Computed values

- Cd7 Hg1 Te8 (space group F-43m), neutral vacancy on the tellurium sublattice (VTe), 16e site (0.87, 0.87, 0.87), under Te-rich conditions: r2SCAN+rVV10 (remark: ends as Hg on Te's site beside a vacancy of Hg) formation energy E_f 2.17 eV
- Mo1 O6 Y2 (space group I4_1/acd), neutral vacancy on the oxygen sublattice (VO), 32g position, fractional coordinates 0.17, 0.07, 0.84, O-rich chemical potential: DFT-r2SCAN formation energy E_f 4.32 eV
- CH3CsN2O (space group P2_12_12_1), neutral vacancy on the nitrogen sublattice (VN), 4a position, fractional coordinates 0.22, 0.69, 0.92, nitrogen-rich environment: r2SCAN+rVV10 formation energy E_f 2.62 eV
- Cu6 Sc5 Ti1 (space group Immm), neutral vacancy on the titanium sublattice (VTi), μ_Ti at the Ti-rich limit: DFT-r2SCAN (remark: ends as Cu on Ti's site beside a vacancy of Cu) formation energy E_f 1.33 eV
- r-BS (space group R-3m), neutral S vacancy, S-rich: r2SCAN+rVV10 formation energy E_f 4.49 eV
- Hf1 O8 Zr3 (space group P1), neutral vacancy on the hafnium sublattice (VHf), μ_Hf at the Hf-rich limit: DFT-r2SCAN formation energy E_f 15.60 eV
- Au1 Ca1 Ga1 (space group Pnma), neutral vacancy on the calcium sublattice (VCa), μ_Ca at the Ca-rich limit: DFT-r2SCAN formation energy E_f 2.78 eV
- Pb4 Th5 (space group P6_3/mcm), neutral vacancy on the thorium sublattice (VTh), Wyckoff position 4d (1/3, 2/3, 0), Th-rich conditions: DFT-r2SCAN formation energy E_f 1.78 eV
- B4 Ir3 Zr1 (space group P6_3/m), neutral vacancy on the iridium sublattice (VIr), μ_Ir at the Ir-rich limit: DFT-r2SCAN formation energy E_f 2.42 eV
- α-Co3Sn2, neutral vacancy on the cobalt sublattice (VCo), Co-rich growth conditions, 4c site at fractional coordinates (0.09, 0.25, 0.12): DFT-r2SCAN formation energy E_f -0.37 eV
- normal spinel magnesium orthostannate, neutral vacancy on the magnesium sublattice (VMg), μ_Mg at the Mg-rich limit: DFT-r2SCAN formation energy E_f 10.25 eV
- MgZnS2 (space group P-4m2), neutral S vacancy, S-rich: DFT-r2SCAN formation energy E_f 4.34 eV
- Al2 Ni3 V1 (space group P4/mmm), neutral vacancy on the aluminum sublattice (v(Al)), μ_Al at the Al-rich limit: DFT-r2SCAN formation energy E_f 2.71 eV
- Hf1 N2 Ti1 (space group I4_1/amd), neutral vacancy on the nitrogen sublattice (VN), μ_N at the N-rich limit: DFT-r2SCAN formation energy E_f 3.33 eV
- distrontium copper trioxide (space group Immm), neutral vacancy on the oxygen sublattice (VO), Wyckoff position 2d at (0.5, 0, 0.5), in the O-rich limit: DFT-r2SCAN formation energy E_f 2.79 eV
- B4 Mo1 Th1 (space group Cmmm), neutral vacancy on the molybdenum sublattice (VMo), μ_Mo at the Mo-rich limit: DFT-r2SCAN formation energy E_f 2.30 eV